DFT results

| Compound | System | Theory | Result |
|---|---|---|---|
| gaseous AlCl2(OSiH3) | name: dichloro(siloxo)aluminium | ωB97M-V//ωB97X-D3(BJ) | O 2p share of the orbital emptied by vertical ionization 37 %; H 1s share of the orbital emptied by vertical ionization 28 %; Cl 3p share of the orbital emptied by vertical ionization 25 %; Si 3p share of the orbital emptied by vertical ionization 8 %; root-mean-square radius of the orbital emptied by vertical ionization 2.4 Å |
| gaseous ZnMe(OMe) | name: methoxo(methyl)zinc | ωB97M-V//ωB97X-D3(BJ) | O 2p share of the orbital emptied by vertical ionization 78 %; H 1s share of the orbital emptied by vertical ionization 13 %; C 2p share of the orbital emptied by vertical ionization 4 %; root-mean-square radius of the orbital emptied by vertical ionization 1.3 Å |